* In4Sb3As (P-43m): RPBE+D3 mixing energy relative to InAs and InSb in the F$\bar{4}$3m structure 14.06 meV/atom